| Formula | Space group | measured | Method | Remark | Result |
|---|---|---|---|---|---|
| orthorhombic Bi2TeO6(110) on tetragonal InPS4(100) | - | - | r2SCAN+rVV10 | - | W_sep 0.661 J/m2; shortest interatomic distance across the interface 1.58 Å; interfacial dipole energy 0.462 eV |
| rhombohedral RbHoSe2(10-11) on cubic Si(100) | - | - | r2SCAN+rVV10 | - | W_sep 0.912 J/m2; shortest interatomic distance across the interface 2.30 Å; interfacial dipole energy -1.93 eV |
| ScSi on CdSe(10-10) | - | - | r²SCAN | - | specific interface energy γi -1.42 J/m2 |
| NaSbO3/SrTiO3 (substrate: CaTiO3(001)) | - | - | a dielectric-dependent hybrid+SOC | - | valence-band offset (first layer minus the second layer) -1.20 eV; calculated energy gap of the first layer 3.93 eV; calculated energy gap of the second layer 3.65 eV |
| rock-salt NaI(100) on cubic KBr(100), lattice match 2 | - | - | r2SCAN+rVV10 | - | W_sep 0.158 J/m2; shortest interatomic distance across the interface 3.11 Å; interfacial dipole energy 0.495 eV |
| cubic CaSe(100)/cubic Li2Se(111) interface | - | - | r2SCAN+rVV10 with HSE06 band edges | - | valence-band offset (film minus the substrate) 0.116 eV; conduction-band offset (film minus the substrate) -0.715 eV |
| cubic BaSe(100)/cubic CsPbF3(100) interface | - | - | r2SCAN+rVV10 with HSE06 band edges | - | valence-band offset (film minus the substrate) 0.687 eV; conduction-band offset (film minus the substrate) 0.593 eV |
| AlGaN (Al content 12.5%)/InGaN (In content 37.5%) (substrate: In0.125Ga0.875N(0001)) | - | - | HSE06+SOC | - | conduction-band offset (second layer minus the first layer) -1.02 eV; calculated energy gap of the first layer 3.25 eV; calculated energy gap of the second layer 1.87 eV |
| rhombohedral CdCl2(0001) on β-KBiS2(11-20) | - | - | r2SCAN+rVV10 | - | W_sep 0.201 J/m2; shortest interatomic distance across the interface 3.15 Å; interfacial dipole energy 0.0389 eV |
| rhombohedral RbHoS2(11-20) on tetragonal Bi2O2Se(101) | - | - | r2SCAN+rVV10 | - | W_sep 0.742 J/m2; shortest interatomic distance across the interface 2.22 Å; interfacial dipole energy 0.478 eV |
| cubic BaO(100) on cubic Cu3NbS4(100) | - | - | r2SCAN+rVV10 | - | shortest interatomic distance across the interface 1.83 Å |
| orthorhombic SrNb6O16(010) on tetragonal SnO(001) | - | - | r2SCAN+rVV10 | - | W_sep 0.485 J/m2; shortest interatomic distance across the interface 2.17 Å; interfacial dipole energy 1.24 eV |
| rock-salt LiI(110)/monoclinic BaBiO3(10-1) interface | - | - | r2SCAN+rVV10 with HSE06 band edges | - | valence-band offset (film minus the substrate) -0.913 eV; conduction-band offset (film minus the substrate) 3.46 eV |
| rock-salt NaI(110) on pyrite-type RuTe2(110), lattice match 2 | - | - | r2SCAN+rVV10 | - | W_sep 0.530 J/m2; shortest interatomic distance across the interface 2.80 Å; interfacial dipole energy -0.853 eV |
| Ta2Ni2RuSi | Cmcm | - | r²SCAN | - | volume per atom 13.4 Å^3/atom |
| Fm-3m CdF2(110) on P-4m2 Ga2AsP(100) [zincblende (110)] | - | - | r2SCAN+rVV10 with HSE06 band edges | - | valence-band offset (film minus the substrate) -3.90 eV; conduction-band offset (film minus the substrate) -0.436 eV |
| Ru(10-11)/single-layer WSi2N4 contact | - | - | r2SCAN+rVV10 with HSE06 band edges | this method failed a lab check: a barrier's change between two contacts, against spectra | electron Schottky barrier 0.618 eV; hole Schottky barrier 2.08 eV |
| orthorhombic CuSbS2(001)/cubic SrZrO3(100) interface | - | - | r2SCAN+rVV10 with HSE06 band edges | - | valence-band offset (film minus the substrate) 1.13 eV; conduction-band offset (film minus the substrate) -2.08 eV |
| rhombohedral KPrO2(10-14) on rhombohedral RbNdO2(10-14) | - | - | r2SCAN+rVV10 | - | W_sep 1.41 J/m2; shortest interatomic distance across the interface 2.42 Å; interfacial dipole energy 0.369 eV |
| monolayer PtSe2 on NbS2 | - | - | r2SCAN+rVV10 | - | work of separation without relaxation 0.311 J/m2; interlayer spacing at the contact 3.19 Å; contact work function 6.31 eV; sheet-induced vacuum level shift -0.601 eV |
| 4H-CdBr2(0001) [4H polytype]/orthorhombic CsS(010) interface | - | - | r2SCAN+rVV10 with HSE06 band edges | - | valence-band offset (film minus the substrate) -3.47 eV; conduction-band offset (film minus the substrate) -2.28 eV |
| BiClTe/PtSe2 van der Waals heterostructure | - | - | HSE06 with r2SCAN's spin-orbit shift | - | calculated energy gap of the bottom layer 1.74 eV; calculated energy gap of the top layer 1.54 eV |
| tetragonal PbClF(001)/tetragonal BaHfN2(001) interface | - | - | r2SCAN+rVV10 with HSE06 band edges | - | valence-band offset (film minus the substrate) -4.09 eV; conduction-band offset (film minus the substrate) -1.94 eV |
| GaN/AlN (substrate: Al0.125Ga0.875N(0001)) | - | the interface of AlN with GaN (wurtzite): valence band offset = 0.7 eV (in size) | HSE06+SOC | this method failed a lab check: barrier for holes | valence-band offset (first layer minus the second layer) 0.535 eV |